First-principles data

CeRhZn<sub>2</sub> (Cmcm)
functional: r2SCAN
shear modulus: 37 GPa
Young's modulus: 98 GPa

Al<sub>3</sub>BC<sub>3</sub> (P6<sub>3</sub>cm)
functional: r2SCAN
shear modulus: 67 GPa
Young's modulus: 176 GPa
observed: Al3BC3 (phase not stated): shear modulus = 64 GPa (ceramic), Young's modulus = 163 GPa (ceramic)